Computed values

Q: What does DFT (r2SCAN) give for SrLu5Al5SiO18 in P21, No. 4?
A: The formation energy is -3.50 eV/atom.

Task: estimate the DFT (r2SCAN) result for Ni2Cu2Be3Si (nickel copper beryllium silicide) in Pn-3m, No. 224.
Answer: calculated density 6.39 g/cc, energy relative to competing phases 46 meV per atom, cohesive energy per atom 4.42 eV/atom and density of states at the Fermi energy 0.33 per eV per atom

Task: estimate the hybrid DFT (HSE06) result for KYMgGe2Se6 in P312, No. 149.
Answer: calculated energy gap 2.74 eV

Q: What does r²SCAN+rVV10 give for a (01-1) slab of RbKPbSnBr2Cl4 in P-1, No. 2?
A: The surface energy is 0.26 J/m^2.

Q: What does DFT (PBEsol) give for Ni9Al6Si10 in Imm2?
A: The B0 is 162 GPa.

Task: estimate the DFT-LDA result for ThPdSn in Pnma.
Answer: net magnetic moment μ 0.00 μ_B/atom

Q: What does r²SCAN+rVV10 give for Ga2Al2SiSb2Te in C2, No. 5?
A: The calculated direct band gap is 1.19 eV.

Q: What does r²SCAN+rVV10 give for MgHfSe3 (magnesium hafnium selenide) in R-3, No. 148?
A: The V/N is 23.7 Å^3/atom.

Task: estimate the the study of doping limits (r²SCAN+rVV10, against HSE06's band edges) result for Tl4Sn5S12 (thallium tin sulfide) in P-1, No. 2.
Answer: n-type Fermi-level pinning position below the conduction band edge 0.09 eV and p-type pinning level E_pin − E_VBM 0.72 eV

Q: What does DFT (r2SCAN) give for Sc4Ta2C5 in P2/m (remark: the magnetic order is undecided)?
A: The largest local moment is 0.03 μB, the spontaneous magnetization is 0.04 T and the magnitude of the spin polarization at the Fermi level is 32 %.

Q: What does the study of a defect in HSE06 (with r²SCAN's lattice and size correction) give for Te replacing N in chalcopyrite CaGeN2?
A: The HSE06 depth of the Te donor level below the CBM is 0.81 eV, the EA − E_VBM of the defect (HSE06) is 3.24 eV and the HSE06 depth of the defect's deepest level from the nearer band edge is 0.81 eV.

Task: estimate the r²SCAN+rVV10 result for K2AlBrCl4 in Pbcm, No. 57.
Answer: shear modulus 5 GPa and E 13 GPa

Task: estimate the DFT (r2SCAN) result for Hf2ZrO6 (hafnium zirconium oxide) in P42/mnm, No. 136.
Answer: B0 222 GPa

Q: What does DFT (r2SCAN) give for LiAlSnTa2WO12 in P-421m, No. 113?
A: The calculated density is 7.41 g/cc, the energy relative to competing phases is 23 meV per atom and the cohesive energy per atom is 6.38 eV/atom.

Task: estimate the DFT (r2SCAN) result for the (20-1) surface of Ba3NF3 in P21/m.
Answer: surface energy 0.27 J/m^2

Task: estimate the DFT (r2SCAN) result for Co15Au5N4 in P-3m1.
Answer: B0 197 GPa

Task: estimate the DFT (r2SCAN) result for Mn2ThU7N16 in P4mm.
Answer: V/N 12.3 Å^3/atom

Q: What does r²SCAN+rVV10 give for a (0001) slab of Cs2Hf6P3Te6 in P-31m, No. 162?
A: The surface energy is 0.31 J/m^2.

Q: What does DFT (r2SCAN) give for a (01-15) slab of Sc3Ni7B2 (scandium nickel boride) in R-3m, No. 166 (NM calculation)?
A: The surface energy is 2.08 J/m^2.

Q: What does hybrid DFT (HSE06) give for Li7CuAl8O16 (lithium copper aluminum oxide) in R-3m, No. 166?
A: The V/N is 8.2 Å^3/atom.

Q: What does DFT (r2SCAN) give for TiAsS2 in P-3m1, No. 164?
A: The B0 is 28 GPa.

Q: What does r²SCAN+rVV10 give for a (0001) slab of Y4O4NF in P-3m1, No. 164 (remark: may be polar)?
A: The surface energy is 1.42 J/m^2.

Task: estimate the DFT (r2SCAN) result for the V-Au compound V3Au in P4/nmm, No. 129.
Answer: calculated density 9.95 g/cc, cohesive energy per atom 4.44 eV/atom and density of states at the Fermi energy 0.875 per eV per atom

Task: estimate the DFT (r2SCAN) result for La4PdGa12 in Im-3m.
Answer: B0 75 GPa

Task: estimate the DFT (r2SCAN) result for Sr2La2CuO2N2 in I4/mmm, No. 139.
Answer: V/N 17.3 Å^3/atom

Task: estimate the DFT (PBEsol) result for the Ti-Ni-Zn compound TiNi3Zn4 in R-3m, No. 166.
Answer: net magnetic moment μ 0.00 μ_B/atom

Task: estimate the RPA, on RPBE's structures result for a (001) slab of Hf2GeAs3 in P-4m2, No. 115 (sites: 1).
Answer: adsorption energy ΔE_ads of H at the random-phase approximation (RPA) level -0.34 eV

Q: What does r²SCANh give for HgTi15O32 (mercury titanium oxide) in P-1, No. 2?
A: The formation energy is -3.10 eV/atom.

Task: estimate the DFT (r2SCAN) result for Ti6ZnAl in P-6m2.
Answer: calculated density 4.79 g/cc, energy relative to competing phases 20 meV per atom, cohesive energy per atom 4.34 eV/atom and density of states at the Fermi energy 0.75 per eV per atom

Task: estimate the DFT (r2SCAN) result for the Fe-Re-In compound Fe2ReIn in Cmcm, No. 63.
Answer: calculated energy gap 0.00 eV

Task: estimate the r²SCAN+rVV10 result for a (021) slab of MnTaN2 (manganese tantalum nitride) in Cmcm, No. 63.
Answer: vacuum work function 3.99 eV

Q: What does r²SCAN+D4 give for YCl3 in P63/mmc?
A: The chain–chain binding energy E_bind is 61 meV/Å.